Simulation summary

1. Si segregated at the Σ3 (111)[1-10] symmetric tilt grain boundary in fcc Rh, A = 0.75 nm² per solute: DFT-PBEsol (remark: the same calculation in r2SCAN missed its lab check) segregation energy from a substitutional site in bulk Rh (negative if bound) (most stable site) -0.07 eV
2. pristine RuAl(110), surface Ru atom (bonded to 6 Al and 4 Ru, and to C and O of the adsorbate; 0.1 Å above the adsorbate-free surface's top heavy atom) beside intact adsorbed CF3COOH, adsorption density 1.00 nm⁻²: PBEsol ΔSCF on r2SCAN+rVV10 geometries (remark: its lab check passed, but had no case like this; its calibration, in a metal, may not carry over) core-level Ru 3d5/2 binding energy (from the Fermi level, calibrated to one measured line) 279.18 eV